Calculated properties

crystal, space group, theory, result
InGaAl5Sb7, R3m, mTASK, mh* (harmonic average over directions) 0.243 m0
LiAgBa2Te2F2, P-4m2, PBEsol, lowest ω_opt(Γ) (< 0 if imaginary) 52.54 cm⁻¹